Compound & System & Method & Remark & Result \\
\hline
an O vacancy with added 2 H near the interface of amorphous Al2O3 on monolayer MoS2 & 1.5 Å into the amorphous Al2O3 from interface 1 & r2SCAN+rVV10 & one site in one model; the defect moves or rebonds away from this site; not checked against measurements & total detachment energy of 2 H to free atoms at unchanged charge state 0 6.18 eV \\
N-vacancy–2H complex near the interface of a Si$_3$N$_4$ overlayer on the polar Al$_{0.25}$Ga$_{0.75}$N faces & 1.2 Å into the a-Si$_3$N$_4$ layer from interface 1 with the (0001) metal face of Al$_{0.25}$Ga$_{0.75}$N & HSE06 & one site in one model; not checked against measurements & total detachment energy of 2 H to free atoms at unchanged charge state +2 5.60 eV; total detachment energy of 2 H to free atoms at unchanged charge state +1 5.38 eV; total detachment energy of 2 H to free atoms at unchanged charge state 0 4.34 eV; total detachment energy of 2 H to free atoms at unchanged charge state -1 4.46 eV; energy released on binding 2 free H atoms, E$_F$ at mid-gap of Al$_{0.25}$Ga$_{0.75}$N 5.38 eV; binding energy vs. 2 free H atoms (bound if > 0), Fermi energy at the conduction-band minimum of Al$_{0.25}$Ga$_{0.75}$N 4.46 eV \\
(V_N + 2H) defect near the interface of Si$_3$N$_4$ with the Si(001) substrate & z = 0.3 Å into amorphous Si$_3$N$_4$, with z = 0 at interface 1 & HSE06 & one site in one model; the defect moves or rebonds away from this site; not checked against measurements & total detachment energy of 2 H to free atoms at unchanged charge state -1 6.72 eV; binding energy of 2 H atoms with respect to free atoms, positive for bound, Fermi level at the middle of the Si band gap 7.67 eV; binding energy relative to 2 atomic H (positive if bound), E$_F$ = E$_{VBM}$ + E$_g$ of Si 6.72 eV \\
model 2 of an O vacancy with added 2 H near the a-SiO$_2$/a-InGaZnO$_4$ interface & z = 1.3 Å into amorphous InGaZnO$_4$, with z = 0 at interface 2 & HISS & one site in one model; its depth differs with its charge; not checked against measurements & energy released on binding 2 free H atoms, for E$_F$ = E$_{CBM}$ of amorphous InGaZnO$_4$ 5.27 eV \\